Simulation summary

Task: estimate the vdW-DF2 result for HfI4 on TiN(111) with surface NH groups at full coverage in the next nitrogen lattice positions (intact molecule, surface coverage 1.08 nm^-2) (remark: an idealized termination).
Answer: shortest bond from adsorbate Hf to surface N 2.30 Å

Q: What does rev-vdW-DF2 give for HfCl3 adsorbed on Hf/N-terminated HfN(100)?
A: The shortest bond from adsorbate Hf to surface N is 2.10 Å, the shortest bond from adsorbate Hf to surface Hf is 3.13 Å, the shortest bond from adsorbate Cl to surface Hf is 2.61 Å and the longest Hf-Cl bond length within the adsorbate is 2.55 Å.

Task: estimate the r²SCAN+rVV10 result for Hf(NEtMe)4 adsorbed on bare AlN(10-10) (coverage 0.59 per nm², intact) (remark: partly dissociated, with a bond stretched by over 18%; at best metastable, as a reacted form is lower in r2SCAN+rVV10).
Answer: shortest bond from adsorbate Hf to surface N 2.25 Å, shortest bond from adsorbate N to surface Al 1.92 Å, largest change in Hf-N bond length on adsorption 0.495 Å, largest change in C-N bond length on adsorption 0.055 Å and largest change in C-H bond length on adsorption -0.019 Å

Q: What does r²SCAN+rVV10 give for GaN(10-10) with one NH2 on each top Ga and one H on each top N, with adsorbed HfCl4 (intact molecule, surface coverage 1.01 nm^-2)?
A: The shortest bond from adsorbate Hf to surface N is 2.31 Å, the shortest hydrogen bond (N-H···Cl, from the surface's H to the acceptor) is 2.46 Å and the largest change in Hf-Cl bond length on adsorption is 0.147 Å.

Q: What does r²SCAN+rVV10 give for HfCl4 on beta-Si3N4 (0001) having 6.0 NH2/nm² plus 6.0 NH/nm² (intact molecule, surface coverage 0.67 nm^-2)?
A: The shortest bond from adsorbate Hf to surface N is 2.34 Å, the shortest hydrogen bond (N-H···Cl, from the surface's H to the acceptor) is 2.56 Å and the largest change in Hf-Cl bond length on adsorption is 0.057 Å.